Simulation summary

Crystal & Symmetry & Case & Functional & E_strained − E_unstrained [meV/atom] & Average in-plane normal stress (+ tensile, − compressive) [GPa] \\
\hline
AuBrCa2O2 & R-3m, rhombohedral & -3% (0001) biaxial strain & DFT (PBEsol) & 14.25 & -4.046 \\